Calculated properties

- C4N5Se3 in P-1, -1% biaxial strain in the (001) plane: r2SCAN+D3(BJ) volume per atom 14.4 A^3/atom
- Ta2WO8 in P1, on the lattice of V2WO8: r²SCAN strong-absorption onset (α = 10 μm⁻¹) 3.490 eV, reflectance R at λ = 589 nm 17.12 %, refractive index at a wavelength of 589 nm 2.411, extinction coefficient k at 589 nm 0.036, refractive index at a wavelength of 193 nm 2.025, extinction coefficient k at 193 nm 1.309
- tetragonal PuSe$_{2}$ in P4/nmm, tetragonal, under biaxial strain of +1% in the (001) plane: PBEsol+SOC magnetic moment per atom 1.53 μB per atom
- orthorhombic CsAg$_{3}$F$_{6}$ in Cmmm, orthorhombic: r²SCAN (remark: doubtful) length of lattice vector c 3.637 Å
- orthorhombic Cu$_{2}$CdGeSe$_{4}$ in Aem2, orthorhombic: SevenNet-l3i5 (machine-learned potential) E − E(I$\bar{4}$2m ordering) 12.60 meV/atom
- monoclinic Au$_{8}$Zn$_{2}$Tl in C2/m, monoclinic: LDA (remark: doubtful: it includes the strain energy of another functional's geometry) enthalpy of formation -0.07 eV/atom
- LiAg3 in Pm-3m: r²SCAN Fermi-surface average of v$_{F}$ 10.20 10⁵ m/s, arithmetic mean of the Voigt and Reuss shear moduli 26.19 GPa, Young's modulus (Voigt–Reuss–Hill average) 70.49 GPa, elastic modulus C$_{11}$ 95.60 GPa, elastic modulus C$_{12}$ 66.55 GPa, elastic modulus C$_{44}$ 38.84 GPa
- AgAlO2 in P63/mmc: PBEsol electron effective mass m* 0.50 m0
- CH3Cl in Cmc21: HSE06+D3 distance from carbon to the furthest atom in its first coordination sphere 1.087 Å
- orthorhombic Ba$_{2}$ZrSnS$_{6}$ in Pmn2$_{1}$, orthorhombic: HSE06 calculated VBM–CBM gap 2.17 eV
- cubic MnRhCoSi in F$\bar{4}$3m, cubic, under biaxial strain of -2% in the (001) plane: r²SCAN DOS near E$_{F}$ (about ±0.2 eV) 0.236 states/eV per atom, Fermi-surface average of v$_{F}$ 6.663 10⁵ m/s, spin polarization near the Fermi level 95.58 %, max. atomic spin moment m$_{s}$ 3.512 Bohr magnetons, orbital magnetic moment of the most magnetic element 0.016 Bohr magnetons, E$_{strained}$ − E$_{unstrained}$ 9.045 meV/atom
- Ir2Co5 in R-3m, +1.5% biaxial strain in the (0001) plane: r²SCAN calculated VBM–CBM gap 0.00 eV